Simulation summary

compound; system; theory; remark; result
hydroxylated m-HfO2(-111) termination (per nm²: 2.3 terminal OH, 2.3 μ-OH, 2.3 H2O); "Sn atom (in C6H18N3Sn; bonded to 3 N, and to 3 O of the surface) of the adsorbed product of the step O-H* + Sn(NMe2)4 → O-Sn(NMe2)3* + HNMe2, surface coverage 0.76 nm⁻²"; r2SCAN ΔSCF on r2SCAN+rVV10 geometries; "not checked against measurements; the product may have lower forms"; "core-level Sn 3d5/2 binding-energy shift (relative to Sn bonded to 4 N in gaseous Sn(NMe2)4) -0.40 eV; initial-state part of the Sn 3d5/2 shift (relative to Sn bonded to 4 N in gaseous Sn(NMe2)4) 0.54 eV; final-state (screening) part of the Sn 3d5/2 shift (relative to Sn bonded to 4 N in gaseous Sn(NMe2)4) -0.94 eV"
hydroxylated wurtzite ZnO(0001) (5.6 bridging OH/nm²); "Sn atom (in C3H9Sn; bonded to 3 C, and to O of the surface) of the adsorbed product of the step O-H* + SnMe4 → O-SnMe3* + CH4, surface coverage 0.92 nm⁻²"; PBEsol ΔSCF on r2SCAN+rVV10 geometries; "not checked against measurements; the slab has an unscreened polarization field; the product may have lower forms"; core-level Sn 3d5/2 binding-energy shift (relative to Sn bonded to 4 C in gaseous SnMe4) -1.46 eV
bare SnO2 rutile (110) surface; "surface Sn atom (bonded to 5 O, and to Cl of the adsorbate; 1.3 Å below the adsorbate-free surface's top heavy atom) beside reacted SiMe3Cl (split into C3H9Si (on O) and Cl (on Sn)), surface coverage 0.78 nm⁻²"; HSE06 ΔSCF on r2SCAN+rVV10 geometries; "its lab check passed, but had no case like this; other products may be lower; less sure, as electrons probably drifted into a level that the hole pulls down"; core-level Sn 3d5/2 binding-energy shift (relative to the substrate's own line) 0.20 eV
clean TiN(100); Sn atom (bonded to 4 Cl) of intact adsorbed SnCl4, surface coverage 0.86 nm⁻²; RPBE ΔSCF on r2SCAN+rVV10 geometries; not checked against measurements; core-level Sn 3d5/2 binding-energy shift (relative to Sn bonded to 4 Cl in gaseous SnCl4, after adding the adsorbate-free surface's work function) -5.25 eV